Crystal & Case & Method & Remark & Dopant solution energy (rocksalt SrO consumed, monoclinic ZrO$_2$ formed) [eV per Sr] \\
\hline
slab model of the orthorhombic Pca21 ZrO$_2$ (001) surface (free-standing, 6 cation layers) & polar axis [001], (1×2) surface cell of 53 Å² with 2 × (OH⁻ adsorbed on the P+ surface, H⁺ on the P− surface) and 1 Sr_Zr + 1 V_O, dopants at the slab center & r2SCAN on r2SCAN+rVV10 geometries & not checked against measurements & 0.055 \\